Computed values

We ran r2SCAN on the Mössbauer signal from 151Eu nuclei in EuAl2S4 (europium aluminum sulfide) in Cccm, #66 and found that its Eu isomer shift δ (vs. EuF3) is -14.1 mm/s, its quadrupolar coupling constant at the Eu nucleus is 9.44 mm/s, its principal component of the electric field gradient at the europium site is 7.51 ×10²¹ V/m² and its asymmetry parameter of the electric field gradient at Eu is 0.40.
We ran r2SCAN on the 151Eu Mössbauer spectrum of Eu2ThH8 in Immm and found that its Eu isomer shift δ (vs. EuF3) is -9.5 mm/s, its quadrupolar coupling constant at the Eu nucleus is 5.62 mm/s, its principal component of the electric field gradient at the europium site is 4.48 ×10²¹ V/m² and its asymmetry parameter of the electric field gradient at Eu is 0.19.
We ran r2SCAN+rVV10 on the Mössbauer signal from 151Eu nuclei in KEuVSe4 (potassium europium vanadium selenide) in P2_1/m, #11 and found that its Eu isomer shift δ (vs. EuF3) is -10.3 mm/s, its quadrupolar coupling constant at the Eu nucleus is 9.20 mm/s, its principal component of the electric field gradient at the europium site is 7.32 ×10²¹ V/m² and its asymmetry parameter of the electric field gradient at Eu is 0.70.
When the Mössbauer signal from 151Eu nuclei in EuYbHg2Bi4 intermetallic in I4mm, #107 is calculated with r2SCAN+rVV10, the Eu isomer shift δ (vs. EuF3) is -10.4 mm/s, the quadrupolar coupling constant at the Eu nucleus is 2.90 mm/s, the principal component of the electric field gradient at the europium site is 2.31 ×10²¹ V/m² and the asymmetry parameter of the electric field gradient at Eu is 0.04.
When the Mössbauer signal from 151Eu nuclei in CaEu(CN2)Br2 in Cm, #8 is calculated with r2SCAN, the Eu isomer shift δ (vs. EuF3) is -13.3 mm/s, the quadrupolar coupling constant at the Eu nucleus is -4.41 mm/s, the principal component of the electric field gradient at the europium site is -3.51 ×10²¹ V/m² and the asymmetry parameter of the electric field gradient at Eu is 0.96.
When the Mössbauer signal from 151Eu nuclei in EuRhGe3 (europium rhodium germanide) in I4mm, #107 is calculated with r2SCAN, the Eu isomer shift δ (vs. EuF3) is -9.7 mm/s, the quadrupolar coupling constant at the Eu nucleus is 2.80 mm/s, the principal component of the electric field gradient at the europium site is 2.23 ×10²¹ V/m² and the asymmetry parameter of the electric field gradient at Eu is 0.03.
We ran r2SCAN on the 151Eu Mössbauer spectrum of Sr2Eu(AsO4)2 in R-3m and found that its Eu isomer shift δ (vs. EuF3) is -15.1 mm/s, its quadrupolar coupling constant at the Eu nucleus is -31.50 mm/s, its principal component of the electric field gradient at the europium site is -25.1 ×10²¹ V/m² and its asymmetry parameter of the electric field gradient at Eu is 0.00.
When the 151Eu Mössbauer spectrum of KEuSiS4 in P21/m is calculated with r2SCAN, the Eu isomer shift δ (vs. EuF3) is -4.4 mm/s.
When the Mössbauer signal from 151Eu nuclei in EuInGe2O7 in C2, #5 is calculated with r2SCAN, the Eu isomer shift δ (vs. EuF3) is 1.9 mm/s.
We ran r2SCAN on the 151Eu Mössbauer spectrum of SrEu2Ti2O7 in I4/mmm and found that its Eu isomer shift δ (vs. EuF3) is -10.0 mm/s, its quadrupolar coupling constant at the Eu nucleus is -18.58 mm/s, its principal component of the electric field gradient at the europium site is -14.8 ×10²¹ V/m² and its asymmetry parameter of the electric field gradient at Eu is 0.02.
We ran r2SCAN on the Mössbauer signal from 151Eu nuclei in EuYSi2O7 in C2, #5 and found that its Eu isomer shift δ (vs. EuF3) is 1.9 mm/s.
When the Mössbauer signal from 151Eu nuclei in EuC10 (europium carbide) in Im-3, #204 is calculated with r2SCAN, the Eu isomer shift δ (vs. EuF3) is -14.3 mm/s, the quadrupolar coupling constant at the Eu nucleus is -7.03 mm/s, the principal component of the electric field gradient at the europium site is -5.59 ×10²¹ V/m² and the asymmetry parameter of the electric field gradient at Eu is 0.65.
When the Mössbauer signal from 151Eu nuclei in EuCl2·2H2O in C2/c, #15 is calculated with r2SCAN+rVV10, the Eu isomer shift δ (vs. EuF3) is -14.6 mm/s, the quadrupolar coupling constant at the Eu nucleus is 11.42 mm/s, the principal component of the electric field gradient at the europium site is 9.09 ×10²¹ V/m² and the asymmetry parameter of the electric field gradient at Eu is 0.26.
When the 151Eu Mössbauer spectrum of EuBi2S4 in Pnma is calculated with r2SCAN, the Eu isomer shift δ (vs. EuF3) is -12.0 mm/s, the quadrupolar coupling constant at the Eu nucleus is -4.51 mm/s, the principal component of the electric field gradient at the europium site is -3.59 ×10²¹ V/m² and the asymmetry parameter of the electric field gradient at Eu is 0.57.
When the Mössbauer signal from 151Eu nuclei in Ba2EuTaO6 (barium europium tantalum oxide) in R-3, #148 is calculated with r2SCAN, the Eu isomer shift δ (vs. EuF3) is 2.7 mm/s.
We ran r2SCAN on the Mössbauer signal from 151Eu nuclei in Ce3EuO4Cl4 in Pmm2, #25 and found that its Eu isomer shift δ (vs. EuF3) is -7.0 mm/s.
When the 151Eu Mössbauer spectrum of CaEuNCl in R3m is calculated with r2SCAN, the Eu isomer shift δ (vs. EuF3) is -8.1 mm/s, the quadrupolar coupling constant at the Eu nucleus is 4.73 mm/s, the principal component of the electric field gradient at the europium site is 3.76 ×10²¹ V/m² and the asymmetry parameter of the electric field gradient at Eu is 0.00.
When the Mössbauer signal from 151Eu nuclei in Eu2Cu6P5 (europium copper phosphide) in I4/mmm, #139 is calculated with r2SCAN, the Eu isomer shift δ (vs. EuF3) is -9.4 mm/s, the quadrupolar coupling constant at the Eu nucleus is 0.60 mm/s, the principal component of the electric field gradient at the europium site is 0.48 ×10²¹ V/m² and the asymmetry parameter of the electric field gradient at Eu is 0.00.
We ran r2SCAN on the Mössbauer signal from 151Eu nuclei in TlEuW2O8 (thallium europium tungsten oxide) in C2/c, #15 and found that its Eu isomer shift δ (vs. EuF3) is 1.8 mm/s.
When the 151Eu Mössbauer spectrum of EuFe2Si2 in I4/mmm is calculated with r2SCAN, the Eu isomer shift δ (vs. EuF3) is -5.9 mm/s, the quadrupolar coupling constant at the Eu nucleus is -7.47 mm/s, the principal component of the electric field gradient at the europium site is -5.94 ×10²¹ V/m² and the asymmetry parameter of the electric field gradient at Eu is 0.05.
We ran r2SCAN on the Mössbauer signal from 151Eu nuclei in CeEuV2O8 (cerium europium vanadium oxide) in I-4m2, #119 and found that its Eu isomer shift δ (vs. EuF3) is -4.5 mm/s.
When the Mössbauer signal from 151Eu nuclei in EuTiN2 (europium titanium nitride) in Pmmn, #59 is calculated with r2SCAN, the Eu isomer shift δ (vs. EuF3) is -8.5 mm/s, the quadrupolar coupling constant at the Eu nucleus is -5.55 mm/s, the principal component of the electric field gradient at the europium site is -4.42 ×10²¹ V/m² and the asymmetry parameter of the electric field gradient at Eu is 0.73.
We ran r2SCAN on the Mössbauer signal from 151Eu nuclei in Eu(OH)Br in C2/m, #12 and found that its Eu isomer shift δ (vs. EuF3) is -13.3 mm/s, its quadrupolar coupling constant at the Eu nucleus is 16.59 mm/s, its principal component of the electric field gradient at the europium site is 13.2 ×10²¹ V/m² and its asymmetry parameter of the electric field gradient at Eu is 0.56.
We ran r2SCAN+rVV10 on the Mössbauer signal from 151Eu nuclei in Eu3As2S8 in R-3c, #167 and found that its Eu isomer shift δ (vs. EuF3) is -11.6 mm/s, its quadrupolar coupling constant at the Eu nucleus is -15.39 mm/s, its principal component of the electric field gradient at the europium site is -12.2 ×10²¹ V/m² and its asymmetry parameter of the electric field gradient at Eu is 0.38.